Simulation summary

r2SCAN meta-GGA gives an O atom (neighbours Ga at 1.85 Å (which has 3 O), Ga at 1.88 Å (4 O), In at 2.16 Å (5 O); 3.07 Å from the defect) at an O vacancy (charge +1; the missing O was bonded to 1 In and 2 Ga; nearest metals Ga at 1.9 Å, In at 2.2 Å, Ga at 2.6 Å, Zn at 3.2 Å and Zn at 3.3 Å) in InGaZnO4 (amorphous, low density, 4.75 g/cm³) (remark: a learned potential made the glass; this form is never the stable one in HSE06) an integrated s spin density within the atom's PAW sphere of 0.007 electrons and a p component of the local spin magnetization in the PAW sphere of 0.041 electrons.